{"formula": "orthorhombic lead(II) oxide", "case": "+0.8% uniaxial deformation along [001]", "xc": "HSE06+BSE", "n(589 nm) with excitonic effects": 2.836, "measured": "unstrained PbO (massicot, Pbcm): refractive index = 2.51 (at 589 nm)"}
{"formula": "C6H9N3S2", "sg": "P21, #4", "case": "under 1 GPa", "xc": "r2SCAN+D3(BJ)", "remark": "doubtful", "electron effective mass [m0]": 2.21}
{"formula": "CrFe2ZnN", "sg": "P4/mmm", "xc": "DFT (LDA)", "density of states within about 0.2 eV of the Fermi energy [states/eV per atom]": 1.024, "spin polarization near the Fermi level [%]": 19.11, "largest single-site spin moment (m_max) [μ_B]": 0.992}
{"formula": "yttrium scandium indium nitride (YScIn2N4)", "sg": "R3m, #160", "case": "(0001) in-plane biaxial strain of +2%", "xc": "DFT-PBEsol", "remark": "doubtful", "electron effective mass [m0]": 0.37}
{"formula": "In2SSe2", "sg": "Immm, #71", "xc": "PET-OMat-S (machine-learned potential)", "enthalpy of formation [eV per atom]": -0.43}
{"formula": "Ca-Ag-Bi compound CaAgBi", "sg": "P4/nmm, #129", "xc": "DFT-r2SCAN", "volume per atom [A^3/atom]": 26.9}
{"formula": "SrAs2Se3S", "sg": "P1, #1", "case": "P1 configuration, 36% heteroatomic pairs", "xc": "DFT-HSE06", "calculated bandgap [eV]": 1.82}
{"formula": "AuCuIn2Bi4", "sg": "P3m1", "xc": "BEEF-vdW", "enthalpy of formation [eV per atom]": 0.07}